Computed values

| formula | space group | functional | result |
|---|---|---|---|
| hexagonal ZrRhGa | #194 | r2SCAN meta-GGA | number of 4p electrons per gallium atom in filled states 2.3; centre of gravity of the occupied Ga 4p states with respect to the Fermi energy -2.95 eV |
| orthorhombic Hf6RhZn5 | #71 | r2SCAN meta-GGA | number of 5d electrons per hafnium atom in filled states 3.4; centre of gravity of the occupied Hf 5d states with respect to the Fermi energy -2.37 eV; number of 4d electrons per rhodium atom in filled states 8.2; centre of gravity of the occupied Rh 4d states with respect to the Fermi energy -3.46 eV; number of 3d electrons per zinc atom in filled states 9.9; centre of gravity of the occupied Zn 3d states with respect to the Fermi energy -7.71 eV |
| hexagonal Y4InN2S | #187 | r2SCAN meta-GGA | number of 4d electrons per yttrium atom in filled states 1.7; centre of gravity of the occupied Y 4d states with respect to the Fermi energy -2.80 eV; number of 5s electrons per indium atom in filled states 1.2; centre of gravity of the occupied In 5s states with respect to the Fermi energy -4.97 eV; number of 5p electrons per indium atom in filled states 2.2; centre of gravity of the occupied In 5p states with respect to the Fermi energy -1.57 eV |
| Mn2Co2NiRhAl2 | P-4m2 | r2SCAN meta-GGA | number of 3d electrons per manganese atom in filled states 5.7; centre of gravity of the occupied Mn 3d states with respect to the Fermi energy -2.34 eV; number of 3d electrons per cobalt atom in filled states 7.9; centre of gravity of the occupied Co 3d states with respect to the Fermi energy -1.73 eV; number of 3d electrons per nickel atom in filled states 8.8; centre of gravity of the occupied Ni 3d states with respect to the Fermi energy -2.34 eV |
| tetragonal Fe2NiAl4 | #139 | r2SCAN meta-GGA | number of 3d electrons per iron atom in filled states 7.0; centre of gravity of the occupied Fe 3d states with respect to the Fermi energy -1.78 eV; number of 3d electrons per nickel atom in filled states 9.0; centre of gravity of the occupied Ni 3d states with respect to the Fermi energy -1.94 eV; number of 3p electrons per aluminum atom in filled states 2.3; centre of gravity of the occupied Al 3p states with respect to the Fermi energy -3.53 eV |
| tetragonal Ti2PdPtCu2Al2 | #115 | r2SCAN meta-GGA | number of 3d electrons per copper atom in filled states 9.7; centre of gravity of the occupied Cu 3d states with respect to the Fermi energy -3.38 eV; number of 3p electrons per aluminum atom in filled states 2.7; centre of gravity of the occupied Al 3p states with respect to the Fermi energy -3.51 eV |
| orthorhombic Ba3(BO3)2 (barium orthoborate) | #58 | r2SCAN meta-GGA | number of 5p electrons per barium atom in filled states 5.9; occupied Ba 5p band center relative to the valence band maximum -11.00 eV; number of 2p electrons per boron atom in filled states 1.1; occupied B 2p band center relative to the valence band maximum -3.86 eV; number of 2p electrons per oxygen atom in filled states 5.2; occupied O 2p band center relative to the valence band maximum -2.31 eV |
| orthorhombic TlVO2(TeO3) | #33 | r2SCAN meta-GGA | number of 6s electrons per thallium atom in filled states 1.9; occupied Tl 6s band center relative to the valence band maximum -2.35 eV; number of 6p electrons per thallium atom in filled states 0.5; occupied Tl 6p band center relative to the valence band maximum -2.73 eV; number of 3d electrons per vanadium atom in filled states 2.9; occupied V 3d band center relative to the valence band maximum -3.41 eV |
| triclinic Yb2Co(SO4)2(TeO3)2 | #2 | r²SCAN+U | number of 5s electrons per tellurium atom in filled states 1.3; occupied Te 5s band center relative to the valence band maximum -8.57 eV; number of 5p electrons per tellurium atom in filled states 1.9; occupied Te 5p band center relative to the valence band maximum -4.50 eV; number of 3p electrons per sulfur atom in filled states 1.2; occupied S 3p band center relative to the valence band maximum -7.03 eV |
| monoclinic NaAgPuCl5 | #15 | r²SCAN+U | number of 4d electrons per silver atom in filled states 9.9; occupied Ag 4d band center relative to the valence band maximum -2.05 eV; number of 6d electrons per plutonium atom in filled states 1.8; number of 5f electrons per plutonium atom in filled states 5.2; occupied Pu 5f band center relative to the valence band maximum -0.62 eV; number of 3p electrons per chlorine atom in filled states 5.5 |
| tetragonal C4H6CuN3 | #122 | r²SCAN+rVV10 | number of 1s electrons per hydrogen atom in filled states 0.6; occupied H 1s band center relative to the valence band maximum -6.82 eV |
| orthorhombic Ce3PbSn6 | #65 | r2SCAN meta-GGA | number of 6p electrons per lead atom in filled states 2.3; centre of gravity of the occupied Pb 6p states with respect to the Fermi energy -2.82 eV; number of 5s electrons per tin atom in filled states 1.4; centre of gravity of the occupied Sn 5s states with respect to the Fermi energy -7.04 eV; number of 5p electrons per tin atom in filled states 2.5; centre of gravity of the occupied Sn 5p states with respect to the Fermi energy -2.34 eV |